Simulation summary

(C10H10N2)(C4O4) (P-1) by r2SCAN+rVV10 => conduction-band effective mass 14.00 mₑ
Bi$_2$La$_6$Sb$_3$Se (No. 12) by r2SCAN+rVV10 => average Bader volume per La atom 24.6 Å³, average Bader volume per Bi atom 45.8 Å³, average Bader volume per Sb atom 44.6 Å³, average Bader volume per Se atom 37.5 Å³
palladium gold silicide PdAuSi (No. 216) by DFT (r2SCAN) => elastic stiffness C11 196 GPa, elastic stiffness C12 135 GPa, elastic stiffness C44 38.0 GPa
LuGa2 (Imma) by DFT (r2SCAN) => bare intraband plasma frequency ħω_p 4.64 eV, lowest bare plasma energy over all polarisations 4.28 eV, energy of the lowest plasmon mode 14.87 eV, α$_s$ (opaque sample) 41 %, daylight transmittance of a 10 nm film 19 %, bandwidth of hyperbolic dispersion 0.00 eV
In$_4$HgAs$_4$Se (No. 160) by r2SCAN+rVV10 => N_5d(E$_F$) of Hg in states/(eV·Hg atom) 0.00, N_5s(E$_F$) of In in states/(eV·In atom) 0.00, N_5p(E$_F$) of In in states/(eV·In atom) 0.00, N_4s(E$_F$) of As in states/(eV·As atom) 0.00, N_4p(E$_F$) of As in states/(eV·As atom) 0.002, N_4p(E$_F$) of Se in states/(eV·Se atom) 0.002
Ta3Rh4Cu (Pmma) by DFT (r2SCAN) => ε″ (interband, 0.5 eV) 103, ε″ (interband, 0.75 eV) 78, ε″ (interband, 1 eV) 48, ε″ (interband, 1.25 eV) 39, ε″ (interband, 1.5 eV) 34, ε″ (interband, 2 eV) 28
Bi$_3$SbSe$_6$ (No. 11) by r2SCAN+rVV10 => ⟨q$_{Bader}$⟩(Bi) 1.13 e, ⟨q$_{Bader}$⟩(Sb) 1.01 e, ⟨q$_{Bader}$⟩(Se) -0.73 e
Ca4MgS5 (Immm) by DFT (r2SCAN) => conduction-band effective mass 0.46 mₑ
intermetallic VNiPt (No. 47) by DFT (r2SCAN) => average Bader volume per V atom 9.3 Å³, average Bader volume per Ni atom 11.7 Å³, average Bader volume per Pt atom 17.5 Å³
intermetallic ScZnAl (No. 194) by DFT (r2SCAN) => Sc 3d electron count per atom (filled states) 2.1, occupied Sc 3d band centre relative to E$_F$ -1.66 eV, Zn 3d electron count per atom (filled states) 9.9, occupied Zn 3d band centre relative to E$_F$ -7.49 eV, Al 3p electron count per atom (filled states) 3.0, occupied Al 3p band centre relative to E$_F$ -2.56 eV
Na5B2P3O13 (P21) by DFT (r2SCAN) => first-neighbor distance r(B–O) 1.42 Å, first-neighbor distance r(P–O) 1.50 Å, first-neighbor distance r(Na–O) 2.20 Å
nickel palladium silicide NiPdSi$_2$ (No. 26) by DFT (r2SCAN) => color coordinate L* 76, CIELAB a* -1, CIE 1976 b* coordinate -1, CIELAB chroma C* 1
thallium yttrium bismuth telluride Tl$_4$Y$_3$BiTe$_8$ (No. 166) by r2SCAN+rVV10 => ⟨q$_{Bader}$⟩(Tl) 0.49 e, ⟨q$_{Bader}$⟩(Y) 1.86 e, ⟨q$_{Bader}$⟩(Bi) 0.87 e, ⟨q$_{Bader}$⟩(Te) -1.05 e
KBr$_2$Cl$_6$ (No. 15) by hybrid DFT (HSE06) => calculated E$_g$ (one spin channel) 3.15 eV
yttrium iridium gold germanide Y$_2$Ir$_3$AuGe$_4$ (No. 115) by DFT (r2SCAN) => density of states at the Fermi energy including spin-orbit interaction 0.47 per eV per atom
magnesium zinc fluoride MgZn$_2$F$_6$ (No. 136) by DFT (r2SCAN) => shear modulus G 42.6 GPa, Young's modulus 114 GPa, transverse contraction ratio 0.33, ρ 4.39 g/cm^3, bulk modulus 112 GPa, universal anisotropy index A^U 1.7
tin oxide Sn$_5$O$_6$ (No. 14) by r2SCAN+rVV10 => B$_0$ 34 GPa
GdPd2Ge2 (I4/mmm) by DFT (r2SCAN) => ε″ (interband, 0.5 eV) 44, ε″ (interband, 0.75 eV) 38, ε″ (interband, 1 eV) 24, ε″ (interband, 1.25 eV) 17, ε″ (interband, 1.5 eV) 15, ε″ (interband, 2 eV) 8.9
Mn3FeCr8O16 (Cm) by r2SCAN+U => average volume per atom 10.7 A^3/atom
SrAgGa2 (Cmcm) by DFT (r2SCAN) => ρ × λ (worst axis) 22.0 ×10⁻¹⁶ Ω m²
Y$_6$P$_3$TeS$_2$ (No. 12) by DFT (r2SCAN) => shear modulus G 56.2 GPa, Young's modulus 138 GPa, transverse contraction ratio 0.23, ρ 4.83 g/cm^3, bulk modulus 84.9 GPa, universal anisotropy index A^U 0.65
intermetallic Y$_2$MgNi$_4$Ga$_3$ (No. 115) by DFT (r2SCAN) => magnetic moment 0.00 μ_B/atom
Y9AlSi3S21 (R3) by DFT (r2SCAN) => r2SCAN gap without SOC 2.55 eV
Y2RuCuC (P4/mmm) by DFT (r2SCAN) => optical reflectivity R at 450 nm 45 %, optical reflectivity R at 550 nm 46 %, optical reflectivity R at 633 nm 47 %, optical reflectivity R at 650 nm 47 %